Simulation summary

formula	space group	system	experimental value	theory	result
InGa4AsN3Sb	Cm	-	-	DFT (r2SCAN)	density 6.207 g/cm³; mean distance to the nearest neighbour 2.101 Å; lattice constant a 12.17 Å; lattice constant b 3.576 Å; lattice constant c 9.017 Å; β of the conventional cell 120.4 °
HfPbGe2O8	Cmm2	-	-	DFT (r2SCAN)	density 8.138 g/cm³; mean distance to the nearest neighbour 1.931 Å; lattice constant a 6.569 Å; lattice constant b 6.578 Å; lattice constant c 6.223 Å; mean distance from the Pb site to its 6 nearest neighbours 2.146 Å
ordered Mg0.5Hg0.5S	R3m	-	-	DFT (r2SCAN)	density 4.939 g/cm³; mean distance to the nearest neighbour 2.480 Å; lattice constant a 4.108 Å; lattice constant c 19.95 Å; shortest distance from Hg to another atom 2.554 Å
Pt5SnSi	P4/mmm	-	-	DFT (r2SCAN)	density 16.72 g/cm³; mean distance to the nearest neighbour 2.557 Å; lattice constant a 3.978 Å; lattice constant c 7.045 Å; mean distance from the Pt site to its first shell of neighbours 2.697 Å
InGaAl2P4	R3m	-	-	DFT (PBEsol)	density 3.497 g/cm³; mean distance to the nearest neighbour 2.378 Å; lattice constant a 3.931 Å; lattice constant c 38.57 Å; mean distance from the P site to its 4 nearest neighbours 2.410 Å
ordered GaAs0.25Sb0.75	P-4m2	-	-	DFT (r2SCAN)	density 5.475 g/cm³; mean distance to the nearest neighbour 2.593 Å; lattice constant a 4.262 Å; mean distance from the Ga site to its 4 nearest neighbours 2.607 Å
Mo2SnP	Pmn21	-	-	DFT (r2SCAN)	density 8.375 g/cm³; mean distance to the nearest neighbour 2.529 Å; lattice constant a 3.262 Å; lattice constant b 6.283 Å; lattice constant c 6.609 Å; mean distance from the Sn site to its 8 nearest neighbours 2.857 Å
ordered CdS0.25Se0.25Te0.5	Pmm2	-	-	DFT (r2SCAN)	density 6.806 g/cm³; mean distance to the nearest neighbour 2.817 Å; lattice constant a 4.082 Å; lattice constant b 5.861 Å; lattice constant c 8.320 Å; mean distance from the Cd site to its 6 nearest neighbours 2.923 Å
Ti3Rh5	P4/mmm	-	-	DFT (r2SCAN)	density 9.340 g/cm³; mean distance to the nearest neighbour 2.567 Å; lattice constant a 3.076 Å; lattice constant c 12.36 Å; mean distance from the Rh site to its first shell of neighbours 2.815 Å
Ag2SbS3	Imm2	-	-	DFT (PBEsol)	density 5.245 g/cm³; mean distance to the nearest neighbour 2.469 Å; lattice constant a 4.666 Å; lattice constant b 11.90 Å; lattice constant c 4.946 Å; mean distance from the Sb site to its 4 nearest neighbours 2.468 Å
TaMo3Ni2	Fmm2	-	-	DFT (r2SCAN)	density 11.34 g/cm³; mean distance to the nearest neighbour 2.500 Å; lattice constant a 4.758 Å; lattice constant b 8.426 Å; lattice constant c 8.564 Å; mean distance from the Mo site to its 15 nearest neighbours 2.906 Å
A15 Nb3Sn	Pm-3n	-0.8% uniaxial strain along [001]	unstrained Nb3Sn (Pm-3n): density = 8.92 g/cm³	DFT (r2SCAN)	density 8.850 g/cm³; mean distance to the nearest neighbour 2.703 Å; shortest distance from Nb to its first shell of neighbours 2.609 Å; longest distance from Nb to its first shell of neighbours 3.265 Å; mean transverse strain 0.374 %
Li2ZnSiTe4	I-42m	-	-	DFT (r2SCAN)	density 4.433 g/cm³; mean distance to the nearest neighbour 2.598 Å; lattice constant a 5.994 Å; lattice constant c 12.88 Å; mean distance from the Li site to its 4 nearest neighbours 2.718 Å
YLuF2Cl4	C2	-	-	DFT (r2SCAN)	density 4.599 g/cm³; mean distance to the nearest neighbour 2.441 Å; lattice constant a 8.806 Å; lattice constant b 5.738 Å; lattice constant c 6.730 Å; β of the conventional cell 109.6 °
ordered BaYAgSTe1.5Se0.5	Cm	-	-	DFT (PBEsol)	density 6.080 g/cm³; mean distance to the nearest neighbour 2.744 Å; lattice constant a 14.40 Å; lattice constant b 4.295 Å; lattice constant c 10.55 Å; β of the conventional cell 90.10 °
CdGa2SiO6	P-3m1	-	-	r2SCAN+D3(BJ)	density 5.601 g/cm³; mean distance to the nearest neighbour 1.873 Å; lattice constant a 2.987 Å; mean distance from the Si site to its 6 nearest neighbours 1.906 Å